chalcopyrite AgAlS2 (No. 122), Hg_{Al} center, 1/8 substitution; MACE-MPA-0+D3(BJ) (machine-learned potential); energy of substitution 3.10 eV
GaSF, Cd substituting for Ga in a sheet, 1 in 12; PET-OMat-S (machine-learned potential); energy of substitution 1.51 eV